{"formula": "GeSi₂O₆", "sg": "C2/c", "xc": "r2SCAN", "hole polaron mass [m_e]": 13}
{"formula": "MnPd₄Al₅", "sg": "P4/mmm", "xc": "r2SCAN + spin-orbit coupling", "orbital moments (spins along c, Mn) [μB]": 0.021, "orbital moments (spins along a, Mn) [μB]": 0.010}
{"formula": "cadmium metaphosphate", "sg": "C2/c", "case": "at 300 K", "xc": "r2SCAN", "lattice thermal conductivity (a) [W/(m K)]": 0.95, "lattice thermal conductivity (c) [W/(m K)]": 0.99}
{"formula": "Cd₂OSe", "sg": "I4̄2d", "case": "Vac_O defect, in the growth that favours it most", "xc": "r2SCAN with HSE06 band edges", "remark": "further charges may be stable", "formation energy with Fermi level at valence band top (charge +2) [eV]": -1.25, "formation energy with Fermi level at valence band top (charge +1) [eV]": -0.44, "formation energy with Fermi level at valence band top (charge 0) [eV]": 0.39}
{"formula": "GeAs₄Se₇", "sg": "P3̄m1", "case": "negative charge carriers (e⁻)", "xc": "HSE06 + spin-orbit coupling", "highest power factor over relaxation time (300 K) [×10¹⁰ W/(m K² s)]": 19, "highest power factor over relaxation time (600 K) [×10¹⁰ W/(m K² s)]": 42, "highest power factor over relaxation time (900 K) [×10¹⁰ W/(m K² s)]": 60}
{"formula": "La₂MgMnC", "sg": "P4/mmm", "xc": "r2SCAN + spin-orbit coupling", "orbital moments (spins along c, Mn) [μB]": -0.004, "orbital moments (spins along c, C) [μB]": -0.001, "orbital moments (spins along a, Mn) [μB]": -0.001, "orbital moments (spins along a, C) [μB]": -0.002}
{"formula": "EuHg₂", "sg": "P6/mmm", "xc": "r2SCAN+U", "Curie Weiss temperature [K]": 40, "expt.": "Curie-Weiss temperature 29 K (AlB2 type)"}
{"formula": "SiNF", "sg": "Pmn2₁", "xc": "r2SCAN+rVV10", "switching barrier upper bound [meV/atom]": 283, "polar well depth upper bound [meV/atom]": 253, "ideal switching field upper bound [MV/cm]": 115}
{"formula": "AgGeSiP3", "sg": "Cm", "xc": "r2SCAN", "rms displacement at 298 K (Si, a) [Å]": 0.081, "rms displacement at 298 K (Si, b) [Å]": 0.086, "rms displacement at 298 K (Si, c) [Å]": 0.085, "rms displacement at 298 K (P, a) [Å]": 0.084, "rms displacement at 298 K (P, b) [Å]": 0.096, "rms displacement at 298 K (P, c) [Å]": 0.086}
{"formula": "Ag₂BeGeSe₄", "sg": "I4̄", "case": "Vac_Se defect", "xc": "HSE06", "transition level above valence band (+2/+1) [eV]": 0.27, "transition level below conduction band (+2/+1) [eV]": 1.43, "transition level above valence band (+1/0) [eV]": 0.34, "transition level below conduction band (+1/0) [eV]": 1.36}
{"formula": "Sr₃NiOs₂O₉", "sg": "P3̄m1", "xc": "r2SCAN", "Neel temperature [K]": 319, "Curie Weiss temperature [K]": -494, "magnon bandwidth [meV]": 182, "fastest magnon speed [km/s]": 32, "slowest magnon speed [km/s]": 14}
{"formula": "Hf3Fe7Co2", "sg": "R-3m", "xc": "r2SCAN + spin-orbit coupling", "magnetic anisotropy constant [MJ/m³]": 1.39, "magnetic anisotropy energy [meV per magnetic atom]": 0.16, "magnetic anisotropy field [T]": 2.9}
{"formula": "BaLaIr", "sg": "P3̄m1", "xc": "r2SCAN+rVV10", "quadrupole coupling size (La) [MHz]": 9.94, "highest NQR line (La) [MHz]": 2.13, "field gradient Vzz (Ir) [×10²¹ V/m²]": -16.2, "field gradient's asymmetry (Ir)": 0.00, "quadrupole coupling size (Ir) [MHz]": 319, "highest NQR line (Ir) [MHz]": 160}
{"formula": "MnPd₄PtP", "sg": "P4/mmm", "xc": "r2SCAN + spin-orbit coupling", "magnetic anisotropy constant [MJ/m³]": -1.46, "magnetic anisotropy energy [meV per magnetic atom]": -0.96}
{"formula": "MgBe₂Te₃", "sg": "Cc", "case": "Beᵢ defect, in the growth that favours it most", "xc": "r2SCAN+rVV10 with HSE06 band edges", "formation energy with Fermi level at valence band top (charge +2) [eV]": 0.27, "formation energy with Fermi level at valence band top (charge +1) [eV]": 1.67}
{"formula": "BeO", "sg": "P42/mnm", "case": "interstitial Cu", "xc": "r2SCAN with HSE06 band edges", "remark": "further charges may be stable", "unpaired electrons (charge +3)": 2}
{"formula": "Ti5FeIr6", "sg": "Immm", "xc": "r2SCAN + spin-orbit coupling", "orbital moments (spins along b, Fe) [μB]": 0.057}
{"formula": "Ti₃Ta₃Pt₂", "sg": "R32", "xc": "r2SCAN", "field gradient Vzz (Pt) [×10²¹ V/m²]": -1.22, "field gradient's asymmetry (Pt)": 0.00}
{"formula": "SrMo3O6(PO4)2", "sg": "P21/m", "case": "at 600 K", "xc": "r2SCAN+U", "lattice thermal conductivity [W/(m K)]": 1.3, "isotopically pure lattice thermal conductivity [W/(m K)]": 1.3, "lattice thermal diffusivity [mm²/s]": 0.48, "heat capacity weighted anharmonic linewidth percent of frequency": 4.5}
{"formula": "LaFe4Si4", "sg": "I4/m", "xc": "r2SCAN", "elastic constant (C13) [GPa]": 48.0}
{"formula": "ordered LiTa₀.₅Nb₀.₅O₃", "sg": "R3", "case": "F_O defect, site 9b at 0.05 0.34 0.78", "xc": "r2SCAN with HSE06 band edges", "remark": "further charges may be stable", "transition level below conduction band (+1/0) [eV]": 0.67}
{"formula": "ScPt₂Ge", "sg": "P6₃/mmc", "xc": "r2SCAN", "field gradient Vzz (Pt) [×10²¹ V/m²]": -16.3, "field gradient's asymmetry (Pt)": 0.00}
{"formula": "interface between ZrCo₂ and Si(110)", "xc": "r2SCAN", "interface energy [J/m²]": -0.53}
{"formula": "Sr₂Ni₂Ge", "sg": "R3̄m", "xc": "r2SCAN+rVV10", "plasma frequency [eV]": 4.05, "rms Fermi velocity [×10⁵ m/s]": 5.27, "resistivity times mean free path [×10⁻¹⁶ Ω m²]": 17.0, "lowest plasma frequency [eV]": 2.03, "highest plasma frequency [eV]": 4.75, "resistivity times mean free path along best axis [×10⁻¹⁶ Ω m²]": 12.8}